First-principles data

Crystal, Symmetry, System, Theory, Remark, Result, experimental value
trigonal W2MoVTe8, "P3m1, No. 156", -, r2SCANh, doubtful, calculated VBM–CBM gap 0.45 eV, -
trigonal Pb2NiF6, "P-3m1, No. 164", -, WC, doubtful: it includes the strain energy of another functional's geometry, heat of formation -2.03 eV atom⁻¹, -
orthorhombic W2Ru5Ir, "Amm2, No. 38", -, HSEsol+SOC, -, average volume per atom 13.6 Å³/atom, -
rhombohedral In4B3P6Sb, "R3m, No. 160", -, DFT-PBEsol, -, G_VRH 40.14 GPa; Hill-averaged Young's modulus 103.3 GPa; elastic stiffness constant C11 122.8 GPa; elastic stiffness constant C12 51.95 GPa; elastic stiffness constant C13 47.44 GPa; elastic stiffness constant C33 203.3 GPa, -
tetragonal Sc5PtAu4, "P4/mmm, No. 123", -, DFT-PBEsol, -, heat of formation -0.90 eV atom⁻¹, -
L12 FePt3, -, "biaxial ε∥ = +1.6%, (001) plane", DFT-PBEsol, not the ground state, total magnetic moment per atom 1.07 μ_B/atom, "unstrained FePt3 (disordered fcc, Fm-3m): saturation moment per atom = 1 μB (disordered by cold working, low temperature)"
trigonal MgCu7S5Se3, "P3m1, No. 156", -, DFT-r2SCAN, -, electronic density of states near the Fermi level (within about 0.4 eV) 0.760 states/eV per atom, -
rhombohedral Cd3Y2O6, "R3m, No. 160", fixed Mg3Y2O6 cell, evGW0@r2SCAN, -, calculated VBM–CBM gap 2.06 eV, -